| crystal | space group | method | valence-band spin splitting [meV] | spin-splitting parameter α of the valence band [eV Å] | magnitude of the conduction-band spin splitting [meV] | coefficient α of the linear-in-k spin splitting in the conduction band [eV Å] |
|---|---|---|---|---|---|---|
| RbAtF | I4/mmm, #139 | r2SCAN with spin–orbit coupling | 0.00 | 0.00 | 0.00 | 0.00 |